We ran AM05 on ordered InSe<sub>0.75</sub>S<sub>0.25</sub> (Pm-3m, No. 221) (remark: doubtful: it includes the strain energy of another functional's geometry) and found that its energy of mixing from InSe and InS in the Fm-3m structure is 6.782 meV/atom.